DFT results

| crystal | system | method | remark | ΔEf (reference: Ir(s)) [eV] | change in adsorption energy relative to the clean surface (positive = weaker binding) [eV] |
|---|---|---|---|---|---|
| atomic Ir adsorbed on Ir(111) precovered with 7.8 O per nm² | 1.03 nm² cell | optB88-vdW//rev-vdW-DF2 | the same calculation in rev-vdW-DF2 missed its lab check on clean surfaces | 1.12 | -0.61 |